Computed values

DFT-LDA gives Rb2P3N3 [Fmmm, orthorhombic] (remark: doubtful) a conduction-band effective mass of 0.30 m₀.

r2SCAN+D3(BJ) gives Lu2H2ClI3 [P3m1] a conduction-band effective mass of 0.78 m₀.